First-principles data

Cd5Zn2Se3Te4 in Imm2, #44; DFT-LDA; mean density of states in a window of roughly ±0.4 eV centred on EF: 0.336 states/eV per atom
CaY3Al8 in R3m, #160; GGA-PBEsol; mean density of states in a window of roughly ±0.4 eV centred on EF: 0.543 states/eV per atom
Si3GeSn2 in P3m1, #156, -3% biaxial strain in the (0001) plane, other dimensions held; mBEEF; mean density of states in a window of roughly ±0.4 eV centred on EF: 0.160 states/eV per atom
TiAu4 in Pnma, #62; DFT-LDA; mean density of states in a window of roughly ±0.4 eV centred on EF: 0.463 states/eV per atom
Ta2NbWSe8 in Pmm2, #25, +3% biaxial strain in the (010) plane; rev-vdW-DF2; mean density of states in a window of roughly ±0.4 eV centred on EF: 0.615 states/eV per atom; total energy per atom referenced to zero strain: 22.36 meV/atom; avg. in-plane stress (+ = tension): 5.352 GPa
MnAl2Ga in P63/mmc, spins 90° spiral; GGA-PBEsol; mean density of states in a window of roughly ±0.4 eV centred on EF: 0.766 states/eV per atom; largest on-site spin moment: 1.236 Bohr magnetons; relative total energy (ferromagnetic start = 0): 11.39 meV per Mn atom
TiMo2SnS8 in P2/m, at 4 GPa; r2SCAN+rVV10; mean density of states in a window of roughly ±0.4 eV centred on EF: 0.303 states/eV per atom
Ca2Ag2MnNi7 in Pm, #6; r2SCAN+rVV10; mean density of states in a window of roughly ±0.4 eV centred on EF: 0.908 states/eV per atom; spin polarization near the Fermi level: -48.90 %; largest on-site spin moment: 3.820 Bohr magnetons
Sc4BiSe3 in Pmmm, #47; HSE; mean density of states in a window of roughly ±0.4 eV centred on EF: 0.461 states/eV per atom
Ag9InSn2 in P-6m2, #187, +1.5% biaxial strain in the (0001) plane; GGA-PBEsol; mean density of states in a window of roughly ±0.4 eV centred on EF: 0.302 states/eV per atom; avg. in-plane stress (+ = tension): 2.041 GPa
Al3Ga3N5As in P3m1, #156; GGA-PBEsol; mean density of states in a window of roughly ±0.4 eV centred on EF: 0.123 states/eV per atom
HfZr3Se6Te2 in P3m1, #156, at 3 GPa; rev-vdW-DF2; mean density of states in a window of roughly ±0.4 eV centred on EF: 0.254 states/eV per atom
NbTe2 in P-6m2, #187, -3% uniaxial strain along [1-100], other dimensions held; r2SCAN+D3(BJ); mean density of states in a window of roughly ±0.4 eV centred on EF: 0.735 states/eV per atom; total energy per atom referenced to zero strain: 7.684 meV/atom; tension-positive uniaxial stress: -3.399 GPa
Ti7NbS8 in P-6m2, #187; SCAN; mean density of states in a window of roughly ±0.4 eV centred on EF: 0.370 states/eV per atom
Ni8Li3ZnGe4 in I4/mmm, #139; GGA-PBEsol; mean density of states in a window of roughly ±0.4 eV centred on EF: 0.504 states/eV per atom; C11: 142.8 GPa; C12: 146.4 GPa; C13: 90.60 GPa; C33: 130.1 GPa; C44: 76.77 GPa
Ni3Ag6Sn2Bi in P3m1, #156, on the lattice of Ni3Cu6Sn2Bi; HSE; mean density of states in a window of roughly ±0.4 eV centred on EF: 0.254 states/eV per atom
Mo2AuSe4 in Fd-3m, #227; N12 (remark: not the ground state); mean density of states in a window of roughly ±0.4 eV centred on EF: 1.007 states/eV per atom; spin polarization near the Fermi level: 24.38 %; largest on-site spin moment: 0.839 Bohr magnetons
TaSn2PtS8 in P3m1, #156; r2SCAN+rVV10; mean density of states in a window of roughly ±0.4 eV centred on EF: 0.170 states/eV per atom
TaPb2 in Fddd, #70; rMS-RPBEl; mean density of states in a window of roughly ±0.4 eV centred on EF: 0.536 states/eV per atom
Ca2PdPt5Al4 in Cmmm, #65; HSE (remark: doubtful); mean density of states in a window of roughly ±0.4 eV centred on EF: 0.209 states/eV per atom
Ta3Ti3WIr5 in Cmm2, at 5 GPa; GGA-PBEsol; mean density of states in a window of roughly ±0.4 eV centred on EF: 0.650 states/eV per atom
V8CrFe3 in C2/m, #12; GGA-PBEsol; mean density of states in a window of roughly ±0.4 eV centred on EF: 1.001 states/eV per atom; spin polarization near the Fermi level: 13.38 %; largest on-site spin moment: 1.160 Bohr magnetons
Hf2MoCo6Al3 in P4/mmm, #123, on the lattice of Ti2MoCo6Al3; r²SCAN; mean density of states in a window of roughly ±0.4 eV centred on EF: 0.469 states/eV per atom; spin polarization near the Fermi level: 22.07 %; largest on-site spin moment: 1.242 Bohr magnetons
C10H6Cl2AuI4N2 in P-1, #2; rev-vdW-DF2 (remark: doubtful: the average over energy may be far from the value at the Fermi level itself, and can even change the other way); mean density of states in a window of roughly ±0.4 eV centred on EF: 0.112 states/eV per atom